Calculated properties

- fluorinated monoclinic HfO2(001), with 7.6 bridging F per nm², then modified (added HF: 0.9 per nm²), recoil ejection of HfF from the surface, kick along the outward normal to the group HfF as a whole, which has 4 Hf-O and 2 Hf-F bonds to the surface and whose Hf lies 1.74 Å below the highest atom, 1.06 nm² cell at 0 K: r2SCAN mean length of its Hf-O bonds to the surface (before the kick) 2.17 Å, mean length of its Hf-F bonds to the surface (before the kick) 2.09 Å, Hf-F bond length within the group (before the kick) 1.92 Å, total Bader charge of the group (before the kick) 2.03 e, Bader charge of the kicked Hf (before the kick) 2.72 e, mean Bader charge of the F bonded to it (before the kick) -0.73 e